Simulation summary

Crystal; Symmetry; Method; Volume [Å³/atom]
Sr2Zn3O5; Immm; DFT-PBEsol; 12.8
Cs2RbAg3As2; R-3m; DFT (LDA); 29.5